Simulation summary

Calculations on tantalum diboride (P6/mmm) with r2SCAN yield a frozen-ion bulk modulus K (uniform strain) of 317 GPa. Calculations on RuTi (Pm-3m) with r2SCAN yield a frozen-ion bulk modulus K (uniform strain) of 229 GPa. Calculations on Ti (P63/mmc) with r2SCAN yield a frozen-ion bulk modulus K (uniform strain) of 117 GPa. Calculations on copper dialuminide (I4/mcm) with r2SCAN yield a frozen-ion bulk modulus K (uniform strain) of 113 GPa.